compound	symmetry	functional	energy of formation [eV per atom]
Sr4PI5	C2/m	r²SCAN	-1.85
LaPd<sub>2</sub>Au<sub>4</sub>	I4/mmm	r²SCAN	-0.56